α-quartz SiO2 (P3221), Ag on Si's site, charge 0, spin 1/2, about C2 symmetry, nucleus: Si with 4 O at 1.61 to 1.65 Å, 1.65 Å from the atom with the most spin, mean of 2 alike; DFT-HSE06 (remark: HSE06, which gave the structure, may spread the hole too far); net spin on the atom (in its Voronoi cell): 0.001 electrons; net s spin on the atom (in its PAW sphere): -0.002 electrons; net p spin on the atom (in its PAW sphere): -0.003 electrons; net d spin on the atom (in its PAW sphere): 0.003 electrons
Si, substitutional Ge impurity neighboring the Si self-interstitial, charge +1, spin 1/2, about Cs symmetry, nucleus: Si with 5 Si at 2.35 to 2.47 Å, 2.41 Å from the atom with the most spin, mean of 2 alike; PBEsol on HSE06 geometries (remark: this charge is never the stable one); net spin on the atom (in its Voronoi cell): 0.037 electrons